Calculated properties

amorphous InGaZnO4 (cooled at 3 K/ps), Zn atom (bonded to 4 O; 3.53 Å from the defect) at interstitial H (charge -1; as a hydroxyl; nearest metals Ga at 2.4 Å, In at 2.5 Å, Zn at 2.6 Å, In at 2.6 Å and Ga at 3.5 Å) by r²SCAN (remark: not checked against measurements; a learned potential made the glass; metals trap two of the electrons, and in HSE06 such forms are almost never as stable as charge +1; includes a lasting rearrangement of the glass; without the cell's charged background, about 0.2 eV higher per unit of positive charge; with the core hole its sign may differ) -> Zn 1s XPS binding energy shift (initial-state approximation) referenced to the mean of all Zn sites in the defect-free film 0.06 eV, initial-state ΔBE(Zn 1s) vs. the same atom without the defect 0.00 eV